Computed values

orthorhombic LuCrB$_{4}$ [Pbam, orthorhombic]
functional: r2SCAN meta-GGA
mean atoms-in-molecules (AIM) basin volume for Lu: 11.9 Å3
mean atoms-in-molecules (AIM) basin volume for Cr: 9.2 Å3
mean atoms-in-molecules (AIM) basin volume for B: 8.8 Å3

monoclinic K$_{2}$ScHCl$_{6}$ [C2/m, monoclinic]
functional: r²SCAN+rVV10
zz component of the K electric-field-gradient tensor in its principal axis system: 0.87 ×10²¹ V/m²
asymmetry parameter of the electric field gradient at K: 0.39
K quadrupolar coupling constant C$_{Q}$ (absolute value): 1.26 MHz
highest K NQR frequency: 0.648 MHz
zz component of the Sc electric-field-gradient tensor in its principal axis system: 3.90 ×10²¹ V/m²
asymmetry parameter of the electric field gradient at Sc: 0.90

Y2Au2GeSi [P3m1]
functional: r2SCAN meta-GGA
Y 4d PDOS per atom integrated over occupied states: 2.1
yttrium 4d band centre (filled states only, Fermi level at zero): -3.29 eV
Au 5d PDOS per atom integrated over occupied states: 9.5
gold 5d band centre (filled states only, Fermi level at zero): -5.86 eV
Ge 4s PDOS per atom integrated over occupied states: 1.4
germanium 4s band centre (filled states only, Fermi level at zero): -9.39 eV

tetragonal Ti$_{3}$PdAu [I4mm, tetragonal]
functional: r2SCAN meta-GGA
logarithmic volume derivative of the magnetic moment: 1.13
K: 139 GPa

PtS2 [Pbca]
functional: r²SCAN+rVV10
elastic constant C$_{44}$: 0.2 GPa
elastic constant C$_{55}$: 2.6 GPa
elastic constant C$_{66}$: 81.3 GPa

C15H11N5O [P-1]
functional: r²SCAN+rVV10
volume per atom: 9.5 Å3/atom

monoclinic Bi$_{2}$ZnO$_{4}$ [C2/m, monoclinic]
functional: r²SCAN shifted to the HSE06 gap
refractive index extrapolated to infinite wavelength: 2.27
high-frequency dielectric constant: 5.16
refractive index n (λ = 589 nm): 2.36
birefringence Δn at long wavelengths: 0.120
Δn at 589 nm: 0.129
Abbe's number: 20

Nb6FeAl2 [P-62m]
functional: r2SCAN meta-GGA
zz component of the Fe electric-field-gradient tensor in its principal axis system: 6.50 ×10²¹ V/m²
asymmetry parameter of the electric field gradient at Fe: 0.00
zz component of the Al electric-field-gradient tensor in its principal axis system: 2.17 ×10²¹ V/m²
asymmetry parameter of the electric field gradient at Al: 0.00
Al quadrupolar coupling constant C$_{Q}$ (absolute value): 7.70 MHz
highest Al NQR frequency: 2.31 MHz

tetragonal MoNi$_{12}$Sn$_{3}$ [P4/mmm, tetragonal]
functional: r2SCAN meta-GGA
N(E$_{F}$): 0.58 per eV per atom

monoclinic Pb$_{2}$IrF$_{8}$ [C2/m, monoclinic]
functional: r2SCAN meta-GGA
Pb 6s PDOS per atom integrated over occupied states: 1.9
occupied Pb 6s band center relative to the valence band maximum: -5.61 eV
Pb 6p PDOS per atom integrated over occupied states: 0.6
occupied Pb 6p band center relative to the valence band maximum: -4.70 eV
Ir 5d PDOS per atom integrated over occupied states: 6.4
occupied Ir 5d band center relative to the valence band maximum: -3.32 eV

Sc6GaSi2 [Immm]
functional: r2SCAN meta-GGA
Sc 3d PDOS per atom integrated over occupied states: 1.9
scandium 3d band centre (filled states only, Fermi level at zero): -1.44 eV
Ga 4s PDOS per atom integrated over occupied states: 1.3
gallium 4s band centre (filled states only, Fermi level at zero): -6.41 eV
Ga 4p PDOS per atom integrated over occupied states: 2.8
gallium 4p band centre (filled states only, Fermi level at zero): -2.05 eV

RhPd7Cu4 [P-1]
functional: r2SCAN meta-GGA
Rh 4d PDOS per atom integrated over occupied states: 8.2
rhodium 4d band centre (filled states only, Fermi level at zero): -2.33 eV
Pd 4d PDOS per atom integrated over occupied states: 9.3
palladium 4d band centre (filled states only, Fermi level at zero): -2.71 eV
Cu 3d PDOS per atom integrated over occupied states: 9.8
copper 3d band centre (filled states only, Fermi level at zero): -2.13 eV

NaCl·2H2O [P21/c]
functional: r²SCAN+rVV10
elastic constant C$_{11}$: 31.6 GPa
elastic constant C$_{12}$: 14.8 GPa
elastic constant C$_{13}$: 16.7 GPa
elastic constant C$_{22}$: 38.9 GPa
elastic constant C$_{23}$: 18.7 GPa
elastic constant C$_{33}$: 36.5 GPa

Er5Ni2In4 [Pbam]
functional: r2SCAN meta-GGA
G: 41.9 GPa
elastic modulus: 106 GPa
Poisson coefficient: 0.27
theoretical density: 9.50 g/cm^3
K: 75.6 GPa
A$_{U}$: 0.48

triclinic KMn$_{8}$O$_{16}$ [P$\bar{1}$, triclinic]
functional: r²SCAN+U
manganese 3d density of states at the Fermi energy per eV per manganese atom: 0.35
oxygen 2p density of states at the Fermi energy per eV per oxygen atom: 0.10

Na2CaUSe4 [P2/m]
functional: r²SCAN+rVV10
volume per atom: 25.8 Å3/atom